Sc2S3(0001) (R-3), top layer a half-occupied layer of Sc, then 3 S by r2SCAN => calculated electronic band gap of the surface 1.66 eV
MnCu3S4(001) (I-42m), top layer a half-occupied layer of Cu, then 2 S by r2SCAN => outward relaxation of surface Cu atoms relative to the slab center -1.99 Å
Al5Pd3La2(110) (Ibam), top layer La, then Pd by r2SCAN => electron work function 3.37 eV
Cd4TeSe3(001) (Pmm2), top layer a half-occupied layer of Cd, then TeSe, from the bulk band edges by HSE06 => EA 4.32 eV
beta-GaNaO2, V_{O} center, site 4a at 0.04 0.59 0.36 by r2SCAN with HSE06 band edges (remark: further charges may be stable) => emission bandwidth at 300 K for electron capture by a center of charge +2 0.67 eV
ZrSc4N5(001) (Immm), top layer a half-occupied layer of ZrN, then ScN by r2SCAN => average surface stress (fxx + fyy)/2 (positive in tension) 1.2 N/m
Ba3Al3As5 (R-3c), As on Al's site, site 36f at 0.03 0.48 0.05 by r2SCAN+rVV10 with HSE06 band edges => zero-phonon transition energy for hole capture by the q = -1 defect 1.22 eV, reorganisation energy λ for hole capture by a centre of charge -1 0.46 eV, ⟨ħω⟩ (h⁺ capture, initial q = -1) 20 meV, lower bound on the HR factor for hole capture at charge -1 23.1, classical activation barrier to radiationless hole capture at a centre of charge -1 0.31 eV, free-to-bound emission peak (radiative hole capture, initial q = -1) 0.76 eV
SiSeS (P21/c), Al_{Si} center by r2SCAN+rVV10 with HSE06 band edges => zero-phonon line for electron capture in charge state 0 2.62 eV, Franck–Condon shift for electron capture at charge 0 0.66 eV, average vibrational quantum for electron capture by a centre of charge 0 33 meV, Huang–Rhys factor S (lower bound, electron capture, q = 0) 19.7, classical electron capture barrier for charge state 0 1.46 eV, Eem (radiative e⁻ capture, initial charge 0) 1.96 eV